{"formula": "NaHg₂GaTe₄", "sg": "I4̄2m", "xc": "DFT (PBEsol)", "min. optical phonon freq. at Γ (imag. as negative) [cm^-1]": 14.89}
{"formula": "Ca₂AsPS₆", "sg": "R3", "case": "biaxial ε_∥ = -1%, (0001) plane", "xc": "HSE06+D3", "min. optical phonon freq. at Γ (imag. as negative) [cm^-1]": 41.64}
{"formula": "InGa₃P₂As₂", "sg": "P3m1", "case": "external pressure of 4 GPa", "xc": "GFN1-xTB (tight binding)", "min. optical phonon freq. at Γ (imag. as negative) [cm^-1]": 25.79}
{"formula": "BeAg₂TiSe₄", "sg": "I4̄", "case": "external pressure of 3 GPa", "xc": "CAM-B3LYP", "min. optical phonon freq. at Γ (imag. as negative) [cm^-1]": 35.77}